DFT results

one W interstitial in FSG (SiOF) with 7% F, EF = E_CBM − Eg/2 by r2SCAN+rVV10 on r2SCAN geometries (remark: not checked against measurements; the glass is a bond-switching model; no lower charge was tried) => most stable charge state 0.00 e
cubic rhodium silicide (space group P2_13, No. 198), B20 structure, (001)[010] shear, other stresses relaxed by DFT (r2SCAN) => minimum eigenvalue of the acoustic tensor at 14% shear strain 28.7 GPa
hydroxylated α-cristobalite SiO2(101) (single silanols, 4.9 OH/nm²), band of the O-H stretch of weakly hydrogen-bonded OH bonded to Si (one mode per cell) at the reacting site after the step O-H* + Hf(MeCp)2Me(OMe) → O-Hf(MeCp)2Me* + MeOH, cell covering 1.6 square nanometres by DFT (PBEsol) (remark: not checked against measurements; the product may have lower forms; rough, from few k-points) => IR intensity per cell summed over both in-plane directions 330 km/mol
(2×2)-O/Ru(0001), 0.25 ML in hcp hollow sites, band of the rock of CH3 bonded to C (mixed with the C-C stretch of CH bonded to two C and Pt; the lower in wavenumber of 2 such; one mode per cell) at the reacting site after the step Pt(MeCp)Me3 → Pt(MeCp)Me2* + Me*, cell covering 1.0 square nanometres by DFT (PBEsol) (remark: not checked against measurements; the product may have lower forms) => IR intensity per cell with the field normal to the surface 0.0 km/mol
excess In atom in non-crystalline Ta3N5, charge state +3, EF at midgap, averaged over the lowest-energy site of each cell by r2SCAN+rVV10 on r2SCAN geometries (remark: not checked against measurements; a learned potential made the glass) => solution energy relative to bulk In -1.68 eV, formation energy with μ_In set to the energy of an isolated In atom -4.32 eV
F-terminated rutile GeO2(110) (terminal fluorine 5.6 nm⁻², bridging fluorine 5.6 nm⁻²) with HF then adsorbed at a coverage of 7.5 nm⁻², simulation cell with a 1.07 nm² cross-section parallel to the surface by RPBE//r2SCAN+rVV10 (remark: a rebuilt layer, which a real surface needn't reach; sensitive to the slab's thickness) => ΔV_vac relative to the unmodified surface, referenced to the bulk-like potential in the slab interior -0.52 eV
amorphous Ga2O3, Ga atom (bonded to 6 O; 3.85 Å from the defect) at interstitial H (charge -1; as H on metal; nearest metals Ga at 1.7 Å, Ga at 1.9 Å, Ga at 2.8 Å, Ga at 3.2 Å and Ga at 3.3 Å) by HSE06 on r2SCAN geometries (remark: such values missed their lab check; a learned potential made the glass; usually not the lowest form at this charge) => ⁷¹Ga C_Q 20.0 MHz
Ta5N6 (space group P63/mcm), interstitial C, most stable site, C takes a site of N and pushes that atom out, C next to 1 N, host N displaced off the lattice sites by DFT (r2SCAN) (remark: the real crystal is probably full of vacancies, unlike this ideal one) => Bader charge on C -0.88 e, carbon atomic volume V from Bader partitioning 8.2 Å³